First-principles data

| Formula | Symmetry | System | Theory | Remark | Result |
|---|---|---|---|---|---|
| N5Nb4V | P-6m2, #187 | - | DFT-HSE06 | - | formation energy -1.3 eV/atom |
| Mo2PtTi3 | P4/mmm, #123 | under 2 GPa | DFT-r2SCAN | - | density of states within about 0.2 eV of the Fermi level 0.955 states/eV per atom |
| IrRhTaZn | I-4m2, #119 | - | PET-OMat-S (machine-learned potential) | - | volume 15 Å³/atom |
| Ge2PV6 | P-62m, #189 | - | r2SCAN-L | doubtful: it includes the strain energy of another functional's geometry | formation energy -0.5 eV/atom |